Calculated properties

1. wurtzite GaN with P on 8.33% of the anion sites, stress-free, Ga48P4N44 cell: DFT (r2SCAN) (remark: not checked against measurements) electromechanical coupling kt² 1.1 %